Computed values

Crystal	Space group	System	Method	Remark	Result
gas-phase ion-pair formation e⁻ + Ni(dmamp) → Ni⁻ + dmamp⁺ (rearranged) + e⁻	-	dmamp: 1-dimethylamino-2-methyl-2-propoxo	r2SCAN-D4//ωB97X-D3(BJ)	not checked against measurements; the double hybrid and the other functionals disagree	thermochemical threshold at 0 K 7.59 eV
Ta5Ni4P4	I4/m	r2SCAN structure	PBEsol + Boltzmann transport with a constant mean free path	not checked against measurements	transverse orbital magnetoresistance ratio averaged over three axes for field times mean free path of 100 T nm 2.2 %; transverse orbital magnetoresistance ratio averaged over three axes for field times mean free path of 1000 T nm 57 %; three-axis-averaged longitudinal orbital magnetoresistance at Bλ = 100 T·nm 1.0 %; three-axis-averaged longitudinal orbital magnetoresistance at Bλ = 1000 T·nm 19 %
gas-phase reaction Ti(NMe2)4 → TiH(NMe2)3 + MeN=CH2	-	-	PBE0-D3(BJ)	-	imaginary frequency of the transition state (absolute value) 84 cm⁻¹; internuclear distance of the partially broken C-H bond in the activated complex 2.110 Å; internuclear distance of the partially broken Ti-N bond in the activated complex 2.597 Å; transition-state Ti-H bond length (bond being formed) 1.776 Å
α-quartz SiO2	P3221	B on Si's site next to Mg on Si's site, charge 0, C1 symmetry, atom: the defect's O, with 1 O and 1 Si as neighbours	r2SCAN	-	on-site force constant along the stiffest axis (all other atoms fixed) 40.4 eV/Å²; on-site force constant along the intermediate principal axis (all other atoms fixed) 21.2 eV/Å²; on-site force constant along the softest direction (all other atoms fixed) 2.98 eV/Å²
perovskite-phase SrHfO3 with 1 yttrium substituted for hafnium and 1 hydrogen interstitial for every 8 formula units	-	most favorable arrangement found, cell and ions relaxed, space group P1, pseudo-cubic axes with a ≤ b ≤ c, monodomain fixed-strain response at 0 K	r2SCAN+rVV10 with PBEsol's Born charges and ε∞	this method missed its lab check	smallest principal value of the zero-frequency dielectric tensor 23.8; intermediate principal value of the static permittivity tensor 27.8; largest principal static dielectric constant 35.7
the reaction BHCl* → BCl* + H* on Ru(0001)	-	-	r2SCAN+rVV10//rev-vdW-DF2	the same calculation in rev-vdW-DF2 missed its lab check	forward barrier E_a,fwd, referenced to the adsorbed reactant 0.08 eV
water-mediated B–F bond cleavage in aqueous [B(OH)F2–F]⁻	-	3 further explicit waters, in pure water, dissociative path	DLPNO-CCSD(T)/CBS//B3LYP-D4 plus ωB97M-V/SMD solvation	this method missed its lab check; no saddle was found, so a constrained structure stands in for it; in ωB97M-V/SMD it lies below a neighboring minimum, so is no barrier from that side	ΔG_TS2 (B-O bond forming + H transfer, T = 25 °C, relative to the free reactants) 86.1 kJ mol⁻¹
monoclinic (P21/c) ZrO2 with Gd on 6.25% of the cation sites and compensating vacancies on 1.56% of the O sites	-	clamped to the polar phase's (001) plane at -1% biaxial strain, in its own lowest orientation, one quasi-random Zr30Gd2O63 cell	r2SCAN+rVV10	not checked against measurements	short lattice constant of the pseudocubic cell 5.037 Å; middle pseudocubic lattice parameter 5.224 Å; largest pseudocubic lattice parameter 5.365 Å
S_i in bcc Mo at the asymmetric Σ75 GB (3 -4 0)/(2 -11 10), 52.2°	-	site no. 13 of 93 in order of increasing energy from a machine-learning potential, 0.67 solutes per nm²	r2SCAN + Landauer transport	this method missed its lab check on pure metals' clean boundaries	Δγ_GB (specific resistance change from the clean GB) 0.024 fΩ m²; RA product 0.968 fΩ m²; mean electron reflectance with the (3 -4 0) grain as the incident side 53.6 %; mean electron reflectance with the (2 -11 10) grain as the incident side 52.9 %; specific Landauer conductance (per unit area) 0.5503 ×10¹⁵ S/m²
amorphous InGaZnO_x (In/Ga/Zn molar ratio 3/1/2)	-	O atom (bonded to 3 In and 1 Zn; 3.32 Å from the defect) at an O vacancy holding one H (charge +1; as H on metal; the missing O was bonded to 3 In and 1 Zn; nearest metals Zn at 1.7 Å, In at 2.2 Å, In at 2.5 Å, In at 2.6 Å and In at 3.4 Å)	LAK on r2SCAN geometries	such values missed their lab check; a learned potential made the glass; includes a lasting rearrangement of the glass	oxygen-17 quadrupolar coupling C_Q -1.36 MHz
single ruthenium atom on the (111) face of platinum	-	no chemical reaction with the support	RPBE	the same calculation in r2SCAN+rVV10 missed its lab check	−E_ads, relative to the free atom (positive for stable adsorption) 4.07 eV
an antiparallel bilayer of HfS2 sliding from AbC AcB to AbC BaC stacking	-	at -2% biaxial strain, sites lettered from the bottom, anions in capitals	HSE06-D3(BJ) on r2SCAN+rVV10 geometries	not checked against measurements	change in the electrostatic potential step (top vacuum minus bottom vacuum) -77.5 mV; switchable out-of-plane polarization P_2D (half the absolute change in dipole per area) 0.343 pC/m
amorphous InGaZnO4 with a low mass density of 5.24 g cm⁻³	-	O atom (bonded to 2 In, 1 Ga and 1 Zn; 3.88 Å from the defect) at interstitial H (charge -1; as H on metal; nearest metals Zn at 1.6 Å, Zn at 1.7 Å, Ga at 2.7 Å, Zn at 3.1 Å and In at 3.1 Å)	r2SCAN	such values missed their lab check; a learned potential made the glass; usually not the lowest form at this charge; the sign means little, as η is near 1	oxygen-17 quadrupolar coupling C_Q -2.81 MHz; asymmetry parameter of the nuclear quadrupole interaction 0.90
reaction Al(N(CH3)2)(EtCp)* → Al(EtCp)* + N(CH3)2* on Al/Ir-terminated IrAl(110)	-	-	rev-vdW-DF2	this method puts whole depositions too far uphill	reaction energy for separately adsorbed reactants and products 0.32 eV
c-Si	-	substitutional tellurium dopant, overall spin moment 0 μB when the defect charge is +2, 1 μB when it is +1	r2SCAN	such values missed their lab check	Franck–Condon shift d_FC in charge state +2, from the geometry of charge state +1 0.03 eV; HR factor, q = +2, starting at the q = +1 geometry 0.66; effective phonon energy at charge +2, +2/+1 configuration coordinate 38 meV; Franck–Condon shift d_FC in charge state +1, from the geometry of charge state +2 0.02 eV; HR factor, q = +1, starting at the q = +2 geometry 0.65; effective phonon energy at charge +1, +2/+1 configuration coordinate 36 meV
beta-Si3N4	P63/m, #176	vacancy–vacancy complex (v_N–v_Si), 3-fold Si-coordinated N site, mean distance 1.73 Å, total magnetic moment 3 μB for q = +2 and 2 μB for q = +1	r2SCAN	the same atoms are lower as another defect; the spin is unsure; one charge would lose its carrier to a band; such values missed their lab check	effective phonon energy at charge +2, +2/+1 configuration coordinate 50 meV; Franck–Condon shift d_FC in charge state +1, from the geometry of charge state +2 0.55 eV; HR factor, q = +1, starting at the q = +2 geometry 8.3; effective phonon energy at charge +1, +2/+1 configuration coordinate 51 meV; spectral width of the emission at T = 0 K (e⁻ capture, initial q = +2) 0.46 eV
an O vacancy holding one H in amorphous In-Ga-Zn oxide (In:Ga:Zn = 2:1:2)	-	mean over sites	HISS + transition-state theory with r2SCAN prefactors	a learned potential made the glass; not checked against measurements	log10 of the hop rate (s⁻¹) for the lowest-barrier H jump between metal atoms, charge state +1, 100 °C -12.0; log10 of the hop rate (s⁻¹) for the lowest-barrier H jump between metal atoms, charge state +1, 250 °C -4.8; log10 of the hop rate (s⁻¹) for the lowest-barrier H jump between metal atoms, charge state +1, 400 °C -0.8
two-atom system of uncharged Kr and Te in free space	-	lowest-lying state found, unrestricted orbitals	scalar-relativistic Hartree-Fock	unlike r2SCAN's	difference between the numbers of majority- and minority-spin electrons at 2.6 Å 2
amorphous InGaZnO_x (In/Ga/Zn molar ratio 5/1/3)	-	In atom (bonded to 5 O; 3.95 Å from the defect) at an O vacancy holding one H (charge +1; as H on metal; the missing O was bonded to 3 In and 1 Zn; nearest metals Zn at 1.6 Å, In at 2.1 Å, In at 2.6 Å, Zn at 3.0 Å and In at 3.0 Å)	HSE06 on r2SCAN geometries	such values missed their lab check, which had only other elements; a learned potential made the glass	¹¹⁵In quadrupolar coupling constant C_Q 230 MHz
the aqueous cleavage of the Si-O bond of Si(OSiH3)2(OH)-OSiH3 (a cluster model of SiO2) by water	-	3 further explicit waters, in pure water, associative path	DLPNO-CCSD(T)/CBS//B3LYP-D4 plus ωB97M-V/SMD solvation	this method missed its lab check; in ωB97M-V/SMD it lies below a neighboring minimum, so is no barrier from that side	ΔG‡(TS2, H transfer) measured from the separated reactants at 25 °C 89.5 kJ mol⁻¹; free energy of the third activated complex (H transfer) relative to the sum of the individual reactant free energies at 25 °C 84.7 kJ mol⁻¹
otherwise clean Si0.25Ge0.75(001)-(2×1) coherently strained to Si (−3.0% strain)	-	reaction H* + H* → H2(g) (recombinative desorption) at the two atoms of one dimer (Si-H and Si-H), surface cell area 2.36 nm²	RPBE//r2SCAN+rVV10	r2SCAN+rVV10 missed its lab check on barriers; one random arrangement of the alloy	E_a 2.27 eV; E_a,rev (from adsorbed products) 0.75 eV
tetragonal (P4mm) KNbO3(001) sandwiched between short-circuited Al(001) electrodes	-	16 cation planes thick, ending in NbO2 below and KO above, fcc Al strained to fit the film, abrupt single-domain model, polarized toward the top interface	r2SCAN+rVV10	the same calculation in HSE06 missed its lab check; an electrode reconstructed; sensitive to the k-mesh; carriers spilled into the film in r2SCAN+rVV10, so barriers and fields reflect a pinned band edge, not the interface	electron barrier height for polarization directed away from the interface -0.42 eV; n-type SBH (polarization into the interface) -0.34 eV; p-type Schottky barrier with polarisation pointing away from the interface 2.39 eV; hole barrier Φ_h at the interface with positive bound polarization charge 2.31 eV
first transition state in the aqueous cleavage of the Si-O bond of Si(OSiH3)(OH)2-OSiH3 (a cluster model of SiO2) by HF with H3PO4	-	3 further explicit waters, etchant at 1 mol/L, its parts already together, associative path; at this point: Si-F forms and H transfer	ωB97M-V/SMD//B3LYP-D4	-	WBI(Si–O_leaving) 0.62; IAO-derived charge of the silicon center 1.90 e; leaving-oxygen IAO charge -1.01 e; Wiberg bond order (WBO) of the forming silicon–fluorine bond 0.21
the aqueous reaction H2O + Al(OH)2(NHAl(OH)2(H2O))(H2O) → Al(OH)2(NH2)(H2O) + Al(OH)3(H2O)	-	undissociated molecules at 1 mol/L in pure water, no explicit solvent	PBE0-D3(BJ)/SMD//B3LYP-D4	checked against only a few measurements	reaction Gibbs energy Δ_rG at 25 °C -27.0 kJ mol⁻¹